- Σ19 (116)[1-10] symmetric tilt bicrystal of bcc Mo with Sc at the grain boundary, solute coverage 1.63 atoms/nm²: RPBE (remark: the same calculation in r2SCAN missed its lab check) lowest segregation energy E_seg,min with respect to the most stable solute site in bulk Mo (negative if bound) -1.27 eV
- H diffusion along the coincidence interface of Mo(110) with Ru(0001), matched at 15:16 surface cells, rotated by 24.7°, Ru strained by 3% and 0.9%: r2SCAN (remark: this method missed its lab check; an idealized interface) segregation energy referenced to the solute's lowest-energy site in bulk Mo (negative values favor segregation) -0.51 eV